## InGaZnO4 in the amorphous phase, Zn atom (bonded to 4 O; to 3 O without the defect; 3.08 Å from the defect) at an O vacancy holding one H (charge -1; as H on metal; the missing O was bonded to 2 Ga and 1 Zn; nearest metals Ga at 1.9 Å, Zn at 2.1 Å, Ga at 2.7 Å, Ga at 3.1 Å and Zn at 3.4 Å)
DFT (r2SCAN) results
remark: not checked against measurements; a learned potential made the glass; it may ionize in a larger cell; metals trap two of the electrons, and in HSE06 such forms are almost never as stable as charge +1; without the cell's charged background, about 0.2 eV higher per unit of positive charge; with the core hole its sign may differ
initial-state Zn 1s binding-energy shift (relative to its element's mean in the defect-free film): 0.35 eV
initial-state Zn 1s binding-energy shift (relative to the same atom without the defect): -0.45 eV